Calculated properties

Formula	Space group	Method	G<sub>Hill</sub> [GPa]	Young's modulus E in the Hill approximation [GPa]
orthorhombic molybdenum tetraboride	Immm	PET-OMat-S (machine-learned potential)	221.9	513.1